Ca2 Cu1 Mg2 P3 [P63/mmc, hexagonal], neutral magnesium-on-copper antisite defect, relative to the pure elements, supercell of 48 atoms; LDA (remark: doubtful: it includes the strain energy of another functional's geometry); E_f: 0.50 eV
Rh3Cu [P-6m2], neutral Rh vacancy (next to 12 Rh), 36-atom cell, Cu-rich; PET-OMat-S (machine-learned potential); E_f: 1.49 eV
NaIn2GaF6 [Fm-3m], neutral Li interstitial, 40-atom cell, from the pure elements; r²SCAN; E_f: 0.43 eV
Bi2 Hf1 Pd9 [P4/mmm, tetragonal], neutral native bismuth interstitial, relative to the pure elements, supercell of 24 atoms; PBEsol (remark: doubtful: the cell, or its vacuum, may be too small for this result); E_f: 3.23 eV
Al1 Cu4 Ga3 O8 [P2/m, monoclinic], neutral gallium vacancy (site 1 of 3), relative to the pure elements, supercell of 32 atoms; MACE-MPA-0 (machine-learned potential); E_f: 5.95 eV
TaAs2 [C2/m], neutral P interstitial, 36-atom cell, As-rich; MACE-MPA-0 (machine-learned potential); E_f: 2.80 eV
Cu1 Ga1 Rh1 Ta1 [F-43m, cubic], neutral tantalum vacancy, relative to the pure elements, supercell of 32 atoms; HSE06 (remark: doubtful: it includes the strain energy of another functional's geometry); E_f: 0.54 eV
In2 Sc1 Zn1 [Cmcm, orthorhombic], neutral hydrogen interstitial, relative to the pure elements, supercell of 32 atoms; BEEF-vdW (remark: doubtful: it includes the strain energy of another functional's geometry); E_f: 0.66 eV
Cd1 Hg1 Te5 Zn3 [Cm, monoclinic], neutral tellurium vacancy (site 2 of 5), relative to the pure elements, supercell of 30 atoms; r²SCAN (remark: doubtful: the cell, or its vacuum, may be too small for this result); E_f: 1.88 eV
Ni2 Se3 Te1, neutral nickel vacancy (next to 4 Se and 2 Te) in a sheet, relative to the pure elements, supercell of 36 atoms; r²SCAN+rVV10; E_f: 1.51 eV
Ge2 Si1 Ti3 Zr3 [P31m, trigonal], neutral titanium vacancy, relative to the pure elements, supercell of 27 atoms; r²SCAN; E_f: 3.19 eV
Ba1 Se1 Te1 [Imm2, orthorhombic], neutral selenium vacancy (next to 2 Te), relative to the pure elements, supercell of 36 atoms; HSE06 (remark: doubtful: it includes the strain energy of another functional's geometry); E_f: 0.90 eV
Al3 Ga1 In2 P6 [C2, monoclinic], neutral aluminum-on-indium antisite defect (site 1 of 2), relative to the pure elements, supercell of 36 atoms; r²SCAN; E_f: -0.77 eV
Ta8 W1 [I4/mmm, tetragonal], neutral hydrogen interstitial, 27-site supercell, μ_W at the W-rich limit; r²SCAN; E_f: -0.48 eV
Fe1 Mg1 O5 P1 [P1, triclinic], neutral iron vacancy, relative to the pure elements, supercell of 32 atoms; PBEsol; E_f: 3.18 eV
Al1 As3 Ga5 Sb3 [Pm, monoclinic], neutral aluminum-on-arsenic antisite defect (site 2 of 3), relative to the pure elements, supercell of 24 atoms; PBEsol (remark: doubtful); E_f: 1.82 eV
Ag1 I2 Rb1 [I-4m2, tetragonal], neutral native silver interstitial, relative to the pure elements, supercell of 36 atoms; PBEsol; E_f: 1.95 eV
Mn4 Nb1 Zr1 [F-43m, cubic], neutral niobium-on-manganese antisite defect, relative to the pure elements, supercell of 24 atoms; PBEsol; E_f: 0.86 eV
Pd9Au2Ag [P4/mmm], neutral Au vacancy, 24-atom cell, from the pure elements; r²SCAN; E_f: 1.58 eV
Cd1 Te4 Zn3 [P1, triclinic], neutral zinc-on-cadmium antisite defect, relative to the pure elements, supercell of 32 atoms; SCAN+rVV10 (remark: doubtful: it includes the strain energy of another functional's geometry); E_f: 0.02 eV
Al4 C6 Nb3 [R-3m, rhombohedral], neutral carbon vacancy (next to 3 Al and 3 Nb), relative to the pure elements, supercell of 52 atoms; LDA (remark: doubtful: it includes the strain energy of another functional's geometry); E_f: 0.83 eV
Ba1 Ge2 Pd1 [R-3m, rhombohedral], neutral palladium vacancy, relative to the pure elements, supercell of 52 atoms; BEEF-vdW (remark: doubtful: it includes the strain energy of another functional's geometry); E_f: 1.49 eV
SrCu2Se2 [P-3m1], neutral Cu vacancy, 45-atom cell, from the pure elements; MACE-MPA-0+D3(BJ) (machine-learned potential); E_f: -0.17 eV
Al5 Ba5 In1 [P-6m2, hexagonal], neutral carbon interstitial, relative to the pure elements, supercell of 33 atoms; PBEsol; E_f: 1.55 eV